compound  case  method  result
the transition state of the gas-phase ligand exchange Ru(Me-amd)2(CO)2 + BCl3 → Ru(Me-amd)Cl(CO)2 + BCl2N(C(CH3)(NCH3))(CH3)  singlet path, step 2 of 2; Me-amd: N,N'-dimethylacetamidinate  ωB97X-D3(BJ)  B-N internuclear distance for the bond formed in going from reactants to products 1.47 Å; MBO of the B–N bond that forms in the reaction 1.28
second intermediate in the aqueous cleavage of the B-N bond of B(NH2)2-NHB(NH2)2 (a cluster model of boron nitride) by HF  3 further explicit waters, etchant at 1 mol/L, associative path; at this point: adduct  B3LYP-D4/C-PCM  internuclear distance of the scissile B–N bond to the leaving group 1.584 Å; new B–F bond length 1.438 Å; entering group–reaction centre–leaving group bond angle 107 deg
second intermediate in the aqueous cleavage of the B-N bond of B(NH2)2-NHB(NH2)2 (a cluster model of boron nitride) by HF2⁻  3 further explicit waters, etchant at 1 mol/L, associative path; at this point: adduct  B3LYP-D4/C-PCM  internuclear distance of the scissile B–N bond to the leaving group 1.593 Å; new B–F bond length 1.439 Å; entering group–reaction centre–leaving group bond angle 106 deg